monoclinic InGa2AlO6 (Cm) by MACE-MPA-0+D3(BJ) (machine-learned potential) (remark: without LO-TO splitting) -> highest zone-center phonon 790 cm-1